First-principles data

compound; symmetry; system; method; remark; result
tetragonal Ag1 Ni1 Zr4(1 0 1); P4/mcc, No. 124; 6.2 Å thick film; DFT (r2SCAN); -; "⟨dNN⟩ 2.653 Å; separation of the film's two opposite outermost atomic planes 4.852 Å; minimum distance between any two atoms 2.500 Å"
tetragonal Ag1 F3 Rb1; I4/mcm, No. 140; -; DFT (PBEsol); -; N(E) within ~0.4 eV of EF 0.266 states/eV per atom
monoclinic Pt2 S5 Se3 Sn2; Pm, No. 6; neutral Va_Sn defect (next to 5 S and 1 Se), supercell of 24 atoms; vdW-DF-cx; -; "computed largest gap near EF 0.277 eV; computed E_LUMO − E_HOMO 0.037 eV"
CaLaO4; Cm; -; MACE-MPA-0 (machine-learned potential); -; volume per atom 15.6 Å³/atom
orthorhombic Ge2 Se3 Sn6 Te5; Immm, No. 71; -; DFT (r2SCAN); doubtful: the cell and its end members may not have kept one structure; energy of mixing ΔE_mix (reference states: Sn3GeTe4 and Sn3GeSe4, both in space group P4/mmm) 13.65 meV atom⁻¹
tetragonal perovskite SrHfO3; -; Ta_Sr defect, on 1 of 8 sublattice sites; DFT (PBEsol); -; "net spin magnetic moment per cell 3.001 Bohr magnetons; max. atomic spin moment ms 1.674 Bohr magnetons"
MgCdZnO3; C2/m; Ag substituting for Mg, 1 in 6; DFT (PBEsol); -; substitution energy E_sub 5.83 eV
orthorhombic Li1 O1(0 0 1); Pnma, No. 62; 6.2 Å thick film; r2SCAN+rVV10; -; valence band maximum below the vacuum level 4.06 eV
monoclinic Cd5 S2 Se2 Te1(0 1 0); Cm, No. 8; 8.6 Å thick film; hybrid DFT (HSE06); -; electron affinity 3.92 eV
monoclinic Hf4 Mg1 N8 Zn3; C2, No. 5; -; SevenNet-0+D3(BJ) (machine-learned potential); -; incompressibility 158 GPa
rhombohedral Al1 O1 Zr6(11-20); R-3, No. 148; 8.4 Å thick film; HISS; -; electron work function 3.66 eV
TiTa3V8; P3m1; -; hybrid DFT (HSE06); -; N(E) within ~0.4 eV of EF 0.988 states/eV per atom
ScNb2Rh9; P4/mmm; neutral N interstitial, 48-atom cell; DFT (PBEsol); -; N(E) within ~0.4 eV of EF 0.681 states/eV per atom
hexagonal K1 Lu1 O2; P63/mmc, No. 194; -; DFT (PBEsol); -; "reciprocal of the direction-averaged inverse hole effective mass 1.210 m_e; GH 56.56 GPa; modulus of elasticity (Hill average) 141.0 GPa; elastic constant C11 212.8 GPa; elastic constant C12 56.86 GPa"
Cu2Ag2Al3; P1; -; DFT (r2SCAN); -; volume per atom 14.6 Å³/atom
monoclinic In5 Zn2 Zr4; P2/m, No. 10; -; SOGGA11; -; N(E) within ~0.4 eV of EF 0.502 states/eV per atom
trigonal As1 Mo1; P3m1, No. 156; neutral As_i defect, supercell of 36 atoms; optPBE-vdW; -; N(E) within ~0.4 eV of EF 0.525 states/eV per atom
Hf2Sn3Se10; C2/m; sheet, 1 layer; SG4; doubtful: it includes the strain energy of another functional's geometry; ΔHf -0.68 eV/atom
tetragonal Pt3 Ti5; P-4m2, No. 115; neutral Va_Pt defect (14-fold site), 32-site supercell, μ_Pt at the Pt-rich limit; PET-OMat-S (machine-learned potential); -; energy of formation 3.39 eV
cubic Pd1 Se2; Pa-3, No. 205; O_Se defect, on 1 of 16 sublattice sites; DFT (PBEsol); -; N(E) within ~0.4 eV of EF 0.574 states/eV per atom
Ga3AlN2P2; R3m; (11-20) surface, 5.3 Å film; PET-OMAD-S (machine-learned potential); -; specific surface energy 0.82 J/m^2
tetragonal Ba4 Ca1 Zn1; P4/mmm, No. 123; -; DFT (PBEsol); -; incompressibility 13 GPa
monoclinic Au1 Li1 P2; Cc, No. 9; -; hybrid DFT (HSE06); -; "computed largest gap near EF 0.634 eV; computed E_LUMO − E_HOMO 0.634 eV"
MgAs2; Pna21; -; RS-DDH; -; computed VBM–CBM gap 1.75 eV